DFT results

compound, symmetry, functional, remark, formation energy [eV per atom]
orthorhombic HfSc2Te4, Cmmm, SevenNet-0 (machine-learned potential), -, -1.12
orthorhombic Si2CSn, Fmm2, r2SCAN, -, 0.39
tetragonal Zn2NiFe, P4/mmm, MS-PBEl, -, -0.12
trigonal TiZrHfSe6, P3m1, LDA, doubtful: it includes the strain energy of another functional's geometry, -1.25
rhombohedral ZnCdMg2S4, R3m, PBEsol, -, -1.01
monoclinic Zr2PSeS, P2/m, r2SCAN+D3(BJ), -, -1.66
tetragonal Ti2Ba3S7, I4/mmm, PBEsol, -, -1.83
trigonal Cd2Pd2MgBa, P-3m1, AM05, -, -0.39